First-principles data

Crystal & Space group & System & Functional & Remark & Nearest-neighbor Te-As distance (charge state -2) [Å] & Magnitude of the Te displacement from its lattice site for defect charge -2 [Å] \\
\hline
monoclinic arsenic selenide & P2$_1$/c, #14 & Te substituting for Se (Te$_\text{Se}$), 4e Wyckoff site, 2 As neighbours, mean distance 2.45 Å & DD-RSH-CAM & this charge state isn't settled & 2.63 & 0.32 \\